Calculated properties

An O atom (bonded to 3 In and 1 Zn; 3.42 Å from the defect) at an O vacancy holding one H (charge -1; as H on metal; the missing O was bonded to 2 Ga and 1 Zn; nearest metals Ga at 1.6 Å, Zn at 1.6 Å, Ga at 1.9 Å, Zn at 3.6 Å and Ga at 3.8 Å) in amorphous InGaZnO4 was studied in HSE06 on r2SCAN geometries (remark: such values missed their lab check; a learned potential made the glass; metals trap two of the electrons, and in HSE06 such forms are almost never as stable as charge +1; includes a lasting rearrangement of the glass), where its ¹⁷O QCC (C_Q) equals -2.19 MHz.